Simulation summary

crystal; symmetry; theory; remark; result
tetragonal Al₅P₂AsN₂; #119; PBEsol; -; "direction-averaged hole mass m_h (harmonic mean) 0.447 m₀; G_VRH 58.98 GPa; E_VRH 151.0 GPa; elastic modulus C11 205.8 GPa; elastic modulus C12 71.97 GPa"
orthorhombic InAlBAs₃; #31; LDA; doubtful: the gap is so narrow that the bands may be inverted; direction-averaged hole mass m_h (harmonic mean) 0.147 m₀
Ba3As6N8O6; P-3; LDA; doubtful; direction-averaged hole mass m_h (harmonic mean) 2.071 m₀
tetragonal Cs₂HfBrI₅; #107; r2SCAN+SOC; -; direction-averaged hole mass m_h (harmonic mean) 0.735 m₀
Ba2MgTe2Cl2; I4/mmm; PBEsol; -; "direction-averaged hole mass m_h (harmonic mean) 0.447 m₀; G_VRH 11.24 GPa; E_VRH 30.04 GPa; elastic modulus C11 55.67 GPa; elastic modulus C12 10.61 GPa"
rhombohedral MgY₂GeO₆; #148; PBEsol; doubtful; direction-averaged hole mass m_h (harmonic mean) 1.114 m₀
cubic NaSrCdBi; #216; mBJ; doubtful: the gap is so narrow that the bands may be inverted; direction-averaged hole mass m_h (harmonic mean) 0.141 m₀
monoclinic Li₂ScRhO₄; #10; optB88-vdW; -; direction-averaged hole mass m_h (harmonic mean) 1.995 m₀
cubic LaSeCl; #216; r2SCAN; doubtful; direction-averaged hole mass m_h (harmonic mean) 0.892 m₀
rhombohedral BaCaBiSbO₆; #146; r2SCAN; doubtful; direction-averaged hole mass m_h (harmonic mean) 1.276 m₀
tetragonal Mg₂CuInSe₄; #121; PBEsol; -; "direction-averaged hole mass m_h (harmonic mean) 0.309 m₀; G_VRH 17.77 GPa; E_VRH 48.06 GPa; elastic modulus C11 67.78 GPa; elastic modulus C12 48.53 GPa"
orthorhombic HfSnS₄; #30; rSCAN; -; "direction-averaged hole mass m_h (harmonic mean) 0.374 m₀; enthalpy of mixing ΔH_mix from the Pbcn end members SnS₂ and HfS₂ 10.51 meV atom⁻¹"
rhombohedral CdIn₂GeO₆; #148; r2SCAN; -; direction-averaged hole mass m_h (harmonic mean) 1.617 m₀
rhombohedral TlTaF₆; #148; PBEsol; doubtful; direction-averaged hole mass m_h (harmonic mean) 0.916 m₀
tetragonal LiYOS; #129; PBEsol; doubtful; direction-averaged hole mass m_h (harmonic mean) 0.701 m₀
hexagonal BaPdO₃; #186; PBEsol; doubtful; direction-averaged hole mass m_h (harmonic mean) 3.154 m₀
tetragonal BaSr₃AsBiO; #107; r2SCAN; -; "direction-averaged hole mass m_h (harmonic mean) 0.312 m₀; highest Gamma-point phonon wavenumber of the calculated cell 294.8 cm^-1; enthalpy of mixing ΔH_mix from the I4mm end members Sr₄AsBiO and Ba₄AsBiO -11.21 meV atom⁻¹"
orthorhombic Ra₃BaO₄; #65; optB86b-vdW; doubtful; direction-averaged hole mass m_h (harmonic mean) 0.913 m₀
half-Heusler HfRhBi; -; PBEsol; -; "direction-averaged hole mass m_h (harmonic mean) 0.211 m₀; G_VRH 55.86 GPa; E_VRH 148.1 GPa; elastic modulus C11 217.6 GPa; elastic modulus C12 103.2 GPa"
monoclinic Mg₂CdTeSe₂; #4; r2SCAN; -; "direction-averaged hole mass m_h (harmonic mean) 0.497 m₀; highest Gamma-point phonon wavenumber of the calculated cell 285.2 cm^-1; enthalpy of mixing ΔH_mix from the Cmc21 end members Mg₂CdTe₃ and Mg₂CdSe₃ 12.79 meV atom⁻¹"
CuAl5O8; F-43m; PBEsol+D3(BJ); doubtful; direction-averaged hole mass m_h (harmonic mean) 6.347 m₀
Mg3ZnSe4; Amm2; PBEsol; -; direction-averaged hole mass m_h (harmonic mean) 0.398 m₀
monoclinic La₂Bi₂O₄SeS; #6; LDA; doubtful; direction-averaged hole mass m_h (harmonic mean) 0.841 m₀
trigonal ScInW₂O₈; #164; TASK; doubtful; direction-averaged hole mass m_h (harmonic mean) 2.451 m₀